DFT results

[PET-MAD-S 1.6 (machine-learned potential)] ordered HgS0.5Se0.5 (P3m1, No. 156), (0001)-plane biaxial strain: -1.2%: energy relative to the unstrained cell = 1.965 meV/atom, mean in-plane stress, positive in tension = -0.944 GPa
[optB88-vdW] ordered Sn0.2Si0.8C (P3m1, No. 156): hole mass (harmonic mean over directions) = 0.607 m_e
[PET-OMAD-S (machine-learned potential)] Ga3InN4 (I4/mmm): energy of formation = 0.0 eV/atom
[GGA-PBE] InScZnO4 (R3m, No. 160), (11-20)-plane biaxial strain: +0.8%: hole mass (harmonic mean over directions) = 1.839 m_e
[PBE0@PBE] rock-salt cesium fluoride: calculated smallest direct gap = 8.476 eV
[PET-OMat-S (machine-learned potential)] half-Heusler GdNiSb: longitudinal speed of sound in a polycrystal = 4.308 km/s, transverse speed of sound in a polycrystal = 2.526 km/s, elastic Debye temperature = 298.0 K
[r2SCAN+rVV10] GeS (P63/mmc): energy of formation = -0.1 eV/atom; vs measured: GeS (orthorhombic, Pnma): formation enthalpy = -69 kJ/mol
[GGA-PBEsol] HfSnO4 (Cmmm), at 5 GPa: static permittivity = 16
[GGA-PBEsol] FeCoNi2 (Fm-3m, No. 225): energy of formation = 0.1 eV/atom
[EAM (force field)] ordered W0.375Mo0.625 (P2/m, No. 10): volume = 16 Å³/atom
[GGA-PBE] FeRuCo2Ni2 (Pm, No. 6): volume = 12 Å³/atom
[SCAN] In3NAs2 (Immm): calculated band gap = 0.0 eV